When the N_O defect in MgSn(BO3)2 in R-3 is calculated with DD-RSH-CAM (remark: further charges may be stable), the acceptor ionization energy (0/-) is 4.82 eV and the trap depth Ec − Et (0/-) is 3.03 eV.
We ran r2SCAN with HSE06 band edges on the Ge_Sb defect in half-Heusler ScNiSb in F-43m (optimal growth conditions for forming the defect) and found that its defect formation enthalpy with the Fermi energy at midgap is 0.08 eV.
We ran r2SCAN+rVV10 on the MgBeTe2(101) surface in I-42d (terminated by a half-occupied layer of Te over Be and, on the other side, terminated by a half-occupied layer of Te over Mg) and found that its avg. surface energy γs is 0.72 J/m², its occupied surface-state energy relative to the VBM is 1.11 eV and its mean direction-averaged surface stress (tensile positive) is 0.2 N/m.
When the alpha-Zr5Si4(101) surface (terminated by 2 Si over Zr) is calculated with r²SCAN, the tensile surface stress τ averaged over in-plane directions is 1.3 N/m.
As measured, Mg5(BO3)3F (Pnma) has a density of 3.1 g/cm³ (calculated from X-ray cell, X-ray diffraction). We ran r²SCAN on Mg5(BO3)3F in Pnma and found that its energy above the convex hull is 0.0 meV per atom, its cohesive energy (E_coh) is 5.95 eV atom⁻¹ and its density ρ is 3.12 g/cm3.
When the F_S defect in Ag2CdSnS4 in I-42m is calculated with r2SCAN+rVV10 with HSE06 band edges, the trap level Et − Ev (+/-) is 1.03 eV and the trap depth Ec − Et (+/-) is 0.28 eV.
We ran r2SCAN+rVV10 on the SiTeS(100) surface in P21/c (terminated by Te over S) and found that its surface formation energy is 0.1 J/m².
We ran r²SCAN on the SrGeO3(001) surface in P21/c (terminated by SrO over O, from the bulk band edges) and found that its ionization potential (IP) is 5.6 eV.
When S vacancy in Cd3ZnS4 in P-43m (in the growth that favours it most) is calculated with r2SCAN with HSE06 band edges, the defect formation energy of the +2 charge state for EF at the valence band edge is -1.23 eV, the defect formation energy of the +1 charge state for EF at the valence band edge is 0.46 eV, the defect formation energy of the 0 charge state for EF at the valence band edge is 1.17 eV, the defect formation energy of the -1 charge state for EF at the valence band edge is 4.11 eV and the defect formation energy of the -2 charge state for EF at the valence band edge is 6.83 eV.
We ran r2SCAN+rVV10 with HSE06 band edges on the V_Zn defect in ordered Mg0.25Cd0.25Zn0.5Te in I-42m (remark: further charges may be stable) and found that its FWHM at 300 K of the luminescence from electron capture by a centre of charge -1 is 0.31 eV.
We ran HSE on the Mg_Hf–H_i pair in polar orthorhombic HfO2 in Pca21 (remark: the host may rearrange around Mg_Hf–H_i(+2); a lower state of Mg_Hf–H_i(+2) may be missing; the host may rearrange around Mg_Hf(+1)) and found that its binding energy of the complex (Fermi level at the host's own trapped hole's level, energy cost of separating the pair) is 0.41 eV.
When the (11-20) surface of Bi6IrO12 in R-3 (ending in Bi over O and BiO) is calculated with r²SCAN, the magnetic moment within the atomic spheres of the uppermost Ir atoms is 1.01 μ_B.
When the B_Ga–Be_i pair in wurtzite GaN in P63mc is calculated with HSE, the metastable trap level Et − Ev (2+/+) is 3.12 eV, the metastable trap depth Ec − Et (2+/+) is 0.07 eV, the metastable trap level Et − Ev (+/0) is 2.63 eV and the metastable donor ionization energy (+/0) is 0.57 eV.
When the (10-11) surface of Zr5C4O in R-3m (ending in half a plane of C over Zr, C, Zr, C, Zr and C) is calculated with r²SCAN, the work function is 3.9 eV.
We ran r²SCAN on the (001) surface of Ti5Ge4 in Pnma (ending in half a plane of Ti over 2 Ge, Ge, Ge, 2 Ti, 2 Ti, 2 Ti, 2 Ti, Ge, Ge, 2 Ge, 2 Ti and 2 Ge) and found that its tensile surface stress τ averaged over in-plane directions is 1.5 N/m.
When the (01-12) surface of ilmenite-type NiMnO3 in R-3 (ending in O over O and Ni) is calculated with r2SCAN+U, the outward displacement of the outermost O atoms relative to the slab centre is -0.06 angstrom.
When the Ti6CO3N2(100) surface in C2/m (terminated by Ti over TiON) is calculated with r²SCAN, the tensile surface stress τ averaged over in-plane directions is 4.6 N/m.
When the CsCu5Se3(001) surface in Pmma (terminated by Cs over 2 Se) is calculated with r²SCAN, the tensile surface stress τ averaged over in-plane directions is 0.3 N/m.
We ran r²SCAN on the neutral V_P defect in TiNiP in Pnma (P-rich) and found that its defect formation enthalpy ΔHf is 3.8 eV.
We ran r²SCAN on the Be_B–C_N pair in hexagonal BN and found that its relative energy of the most stable configuration found at 2.89 Å separation (q = -2, closest pair set to zero) is -0.88 eV and its relative energy of the most stable configuration found at 3.33 Å separation (q = -2, closest pair set to zero) is -1.21 eV.
When the Pb–Ti exchange defect in pre-perovskite PbTiO3 in I4/m (charge: 0) is calculated with r²SCAN, the energy required to interchange two atoms on nearby lattice sites is 1.93 eV.
When the Zr_Sc defect in wolframite-type ScNbO4 is calculated with r2SCAN with HSE06 band edges (remark: further charges may be stable), the free-to-bound emission linewidth at 300 K (hole capture in charge state 0) is 0.64 eV.
When the neutral V_Rh defect in Mg8Rh4B in Fd-3m (Rh-rich) is calculated with r²SCAN, the defect formation enthalpy ΔHf is 1.8 eV.
When the C_O–Ga_Zr pair in monoclinic ZrO2 is calculated with r²SCAN (remark: the host may rearrange around C_O(+4)), the binding energy of the complex ((C_O–Ga_Zr)³⁺ formed from C_O⁴⁺ + Ga_Zr⁻, energy cost of separating the pair) is 2.86 eV.